We ran r²SCAN on hexagonal NaBC [P6₃/mmc] and found that its density is 2.66 g/cm³ and its energy above competing phases is 34 meV/atom.
When monoclinic ordered ZnSnSb₁.₅P₀.₅ [C2] is calculated with r²SCAN, the density is 5.47 g/cm³, the energy above competing phases is 22 meV/atom and the cohesive energy is 2.69 eV/atom.
We ran r²SCAN+rVV10 on tetragonal LaBiSb (lanthanum bismuth antimonide) [P4/nmm] and found that its density is 8.24 g/cm³, its energy above competing phases is 117 meV/atom, its cohesive energy is 4.09 eV/atom and its states at Fermi level is 0.69 per eV per atom.
We ran r²SCAN on LiMgPdSn [F-43m] and found that its density is 6.28 g/cm³, its energy above competing phases is -32 meV/atom and its states at Fermi level is 0.26 per eV per atom.
When Sr2Nb5O9 [P4/mmm] is calculated with BEEF-vdW, the density is 6.11 g/cm³, the energy above competing phases is 11 meV/atom and the states at Fermi level is 0.17 per eV per atom.
When monoclinic Sc₃SbS₂ [C2/c] is calculated with r²SCAN, the density is 4.38 g/cm³, the energy above competing phases is 92 meV/atom, the cohesive energy is 5.13 eV/atom and the states at Fermi level is 0.51 per eV per atom.
We ran r²SCAN+rVV10 on chalcopyrite MgSiP₂ and found that its density is 2.29 g/cm³, its energy above competing phases is -78 meV/atom and its cohesive energy is 3.95 eV/atom. As measured, it has a density of 2.296 g/cm³ (chalcopyrite, X-ray).
We ran r²SCAN on L10 NiCu and found that its density is 9.32 g/cm³, its energy above competing phases is 80 meV/atom, its cohesive energy is 4.19 eV/atom and its states at Fermi level is 0.92 per eV per atom.
We ran r²SCAN on orthorhombic ZnBe₂Te₃ (zinc beryllium telluride) [Imm2] and found that its density is 5.26 g/cm³, its energy above competing phases is 10 meV/atom and its cohesive energy is 3.13 eV/atom.
When monoclinic ordered ZnSnSb₀.₅P₁.₅ [C2] is calculated with r²SCAN, the density is 4.92 g/cm³, the energy above competing phases is 34 meV/atom and the cohesive energy is 2.97 eV/atom.
When monoclinic Nd₄Cu₂O₇ (neodymium copper oxide) [C2/m] is calculated with r²SCAN+U+rVV10, the density is 7.12 g/cm³ and the energy above competing phases is 25 meV/atom.
When orthorhombic HgCd₂Te₂Se [Cmc2₁] is calculated with r²SCAN+rVV10, the density is 6.46 g/cm³, the energy above competing phases is 35 meV/atom and the cohesive energy is 2.29 eV/atom.
When Y2GaTe [Cmcm] is calculated with HSE, the density is 5.90 g/cm³ and the energy above competing phases is -4 meV/atom.
We ran r²SCAN+rVV10 on orthorhombic Ba₂ThS₄ (barium thorium sulfide) [Pbam] and found that its density is 4.96 g/cm³, its energy above competing phases is 14 meV/atom and its cohesive energy is 5.72 eV/atom.
When trigonal Sb₄AsSe₇ [P3̄m1] is calculated with rev-vdW-DF2, the density is 5.86 g/cm³, the energy above competing phases is 44 meV/atom and the states at Fermi level is 0.32 per eV per atom.
When BaCu2S2 [I4/mmm] is calculated with r²SCAN, the density is 5.71 g/cm³, the energy above competing phases is 19 meV/atom and the cohesive energy is 4.26 eV/atom.
When tetragonal W₂AlSi₃ (tungsten aluminum silicide) [P4mm] is calculated with r²SCAN, the density is 9.61 g/cm³, the energy above competing phases is 11 meV/atom, the cohesive energy is 5.86 eV/atom and the states at Fermi level is 0.32 per eV per atom.
We ran r²SCAN+rVV10 on cubic ordered In₀.₇₅Al₀.₂₅Bi [P4̄3m] and found that its density is 7.56 g/cm³, its energy above competing phases is 90 meV/atom, its cohesive energy is 2.66 eV/atom and its states at Fermi level is 0.27 per eV per atom.
We ran r²SCAN on rhombohedral MgHfO₃ (magnesium hafnium oxide) [R3c] and found that its density is 7.33 g/cm³, its energy above competing phases is 32 meV/atom and its cohesive energy is 6.76 eV/atom.
We ran r²SCAN on tetragonal La₈Sn₅Te (lanthanum tin telluride) [I4̄] and found that its density is 6.44 g/cm³, its energy above competing phases is 16 meV/atom, its cohesive energy is 4.60 eV/atom and its states at Fermi level is 0.70 per eV per atom.
When cubic Tm₄NiHg intermetallic [F4̄3m] is calculated with r²SCAN, the density is 10.91 g/cm³, the energy above competing phases is 5 meV/atom and the states at Fermi level is 0.81 per eV per atom.
We ran r²SCAN on Li2Au6Ga [P42/mnm] and found that its density is 14.50 g/cm³, its energy above competing phases is 3 meV/atom, its cohesive energy is 3.31 eV/atom and its states at Fermi level is 0.25 per eV per atom.
When Ag8Cd [I4/mmm] is calculated with r²SCAN, the density is 10.26 g/cm³, the energy above competing phases is 1 meV/atom, the cohesive energy is 2.69 eV/atom and the states at Fermi level is 0.29 per eV per atom.
When Ag2ZnSiS4 [I-4] is calculated with r²SCAN+rVV10, the density is 4.44 g/cm³, the energy above competing phases is -13 meV/atom and the cohesive energy is 3.75 eV/atom. Experiment gives Ag2ZnSiS4 (monoclinic, Pc) a density of 4.366 g/cm³ (calculated from X-ray cell).
When ilmenite-type CuVO₃ [R3̄] is calculated with r²SCAN, the density is 5.47 g/cm³, the energy above competing phases is -4 meV/atom and the cohesive energy is 5.33 eV/atom.
When Sr3GaN3 [P63/m] is calculated with r²SCAN+rVV10, the density is 4.70 g/cm³, the energy above competing phases is -27 meV/atom and the cohesive energy is 4.18 eV/atom. Experiment gives it a density of 4.616 g/cm³ (hexagonal, 235 K, X-ray density).
When monoclinic Hf₃SnO₈ (hafnium tin oxide) [P2] is calculated with r²SCAN+rVV10, the density is 8.98 g/cm³, the energy above competing phases is 40 meV/atom and the cohesive energy is 7.21 eV/atom.
When Cd3ZnSe4 [I-42m] is calculated with r²SCAN+rVV10, the density is 5.57 g/cm³, the energy above competing phases is 5 meV/atom and the cohesive energy is 2.81 eV/atom.
We ran r²SCAN on orthorhombic MgSiO₃ [Pbcn] and found that its density is 3.10 g/cm³, its energy above competing phases is 6 meV/atom and its cohesive energy is 6.04 eV/atom. Experimentally, MgSiO3 (Pbcn) has a density of 3.101 g/cm³ (protoenstatite, X-ray density).
We ran rev-vdW-DF2 on cubic PdAsTe [P2₁3] and found that its density is 7.94 g/cm³, its energy above competing phases is 25 meV/atom and its states at Fermi level is 0.51 per eV per atom.
We ran r²SCAN on orthorhombic VFe₁₄Al intermetallic [Cmmm] and found that its density is 7.49 g/cm³, its energy above competing phases is 16 meV/atom, its cohesive energy is 4.67 eV/atom and its states at Fermi level is 0.54 per eV per atom.
When Zr5Sb3As [P63/mcm] is calculated with r²SCAN+rVV10, the density is 7.84 g/cm³, the energy above competing phases is 14 meV/atom, the cohesive energy is 5.57 eV/atom and the states at Fermi level is 0.63 per eV per atom.